Calculated properties

| Compound | Space group | Functional | Result |
|---|---|---|---|
| orthorhombic C₁₂H₁₂Br₂CdN₄O₆ | Fdd2, orthorhombic | r2SCAN+rVV10 | electron effective mass 16.00 m_e |
| orthorhombic SeTe | P2₁2₁2₁, orthorhombic | r2SCAN+rVV10 | volume 35 Å³/atom |